Task: estimate the HSE06 result for As substituting for Te (next to 3 Cd and 1 Mg) in Mg2Cd2STe3 [P1] (1 in 12) (remark: doubtful: it includes the strain energy of another functional's geometry).
Answer: energy of substitution 2.07 eV

Task: estimate the PBEsol result for a (110)-oriented surface of tetragonal TiPt [P4/mmm, tetragonal] (d_slab = 17.7 Å).
Answer: N(E) within ~0.2 eV of E_F 1.175 states/eV per atom

Task: estimate the PBEsol result for tetragonal Ca₂Pd₃ [P4/mbm, tetragonal] (remark: doubtful: the cell is unstable against strain in DFT).
Answer: single-crystal elastic constant C11 73.48 GPa, single-crystal elastic constant C12 126.7 GPa, single-crystal elastic constant C13 53.86 GPa, single-crystal elastic constant C33 110.3 GPa and single-crystal elastic constant C44 28.97 GPa

Q: What does r2SCAN+SOC give for the neutral Ga vacancy (V_Ga) in hexagonal BaPd₃Ga₂ [P6/mmm, hexagonal] (36-atom supercell, referenced to the pure elements) (remark: doubtful: it includes the strain energy of another functional's geometry)?
A: The energy of formation is 1.66 eV.